Calculated properties

Experiment gives CoSb3 (Im-3) a longitudinal speed of sound of 4623 m/s (skutterudite, 298 K), a transverse speed of sound of 2.64 km/s (skutterudite, 298 K, 99.5% dense) and a Debye temperature of 307 K (skutterudite). Within optB88-vdW, CoSb3 (space group Im-3) is found to have a longitudinal sound velocity of 4.64 km s⁻¹, a transverse acoustic velocity of 2.77 km s⁻¹ and a θD of 316 K.

In experiments on La2O2(SO4) (C2/c), the Debye temperature is 360 K (powder, calorimetric, common value for Y, La and Eu compounds, +/-50 K, heat-pulse calorimetry). Within optB86b-vdW, La₂O₂(SO₄) (space group C2/c, no. 15) is found to have a longitudinal sound velocity of 5.52 km s⁻¹, a transverse acoustic velocity of 2.77 km s⁻¹ and a θD of 385 K.